Simulation summary

vanadium tin oxide VSnO4 (space group Pmc2_1) by hybrid DFT (HSE06) (remark: doubtful) -> directionally averaged hole effective mass (harmonic mean) 5.265 m0
HgAlSbSe (space group R3m) by hybrid DFT (HSE06) -> electron band mass 0.07 m0